Simulation summary

Formula  Symmetry  System  Theory  Conduction-band effective mass [m0]
Na2Zn3Te4  #215  +1% (111) biaxial strain  LDA  0.09
Sr2OCl2  Cmmm  on the lattice of Ba2OCl2  r²SCAN  0.43